DFT results

We ran PET-OMat-S (machine-learned potential) on Ti4TaSiGe6 (space group P2, no. 3) (remark: doubtful: the cell and its end members may not have kept one structure) and found that its ΔH_mix relative to Ti2SiGe3 (P2/c) and Ti2TaGe3 (P2/c) is -9.967 meV per atom.